Simulation summary

Formula & Case & Method & Remark & Result \\
\hline
am-SiO$_{2}$ with a surface concentration of 4.1 Si-CH$_{3}$ moieties per nm² & O atom (in a molecule with no bond to the surface; bonded to C and Si; one of 4 alike) of intact adsorbed Si(OEt)4, coverage 0.69 per nm² & HSE06 ΔSCF on r2SCAN+rVV10 geometries & its lab check passed, but had no case like this; one small patch, and a learned potential made the glass & O 1s BE (vs. E$_{vac}$ of the adsorbate-free surface, one-point calibration to experiment) 536.73 eV; O 1s CLS relative to the substrate component -0.55 eV \\
amorphous Al$_{2}$O$_{3}$ surface at a coverage of 7.2 F atoms per nm² & surface O atom (bonded to 3 Al, and to Zr of the adsorbate; 1.7 Å below the adsorbate-free surface's top heavy atom) beside intact adsorbed ZrCl4, coverage 0.90 per nm² & HSE06 ΔSCF on r2SCAN+rVV10 geometries & its lab check passed, but had no case like this; one small patch, and a learned potential made the glass; the surface is metastable, as it has a lower form; a bond of the surface opens & O 1s BE (vs. E$_{vac}$ of the adsorbate-free surface, one-point calibration to experiment) 537.44 eV; O 1s CLS relative to the substrate component -0.28 eV \\
surface-hydroxylated m-HfO$_{2}$($\bar{1}$11) (2.3 OH_t and 2.3 OH_br per nm²) & surface O atom (bonded to O and 3 Hf; 1.3 Å below the adsorbate-free surface's top heavy atom) beside reacted XeF2 (split into Xe (on Hf) and 2 × F (on Hf)), coverage 0.76 per nm² & r2SCAN ΔSCF on r2SCAN+rVV10 geometries & its lab check passed, but had no case like this; other products may be lower; less sure, as electrons probably drifted into a level that the hole pulls down & O 1s BE (vs. E$_{vac}$ of the adsorbate-free surface, one-point calibration to experiment) 538.08 eV; O 1s CLS relative to the substrate component 2.88 eV; O 1s final-state shift vs. the substrate line 0.43 eV \\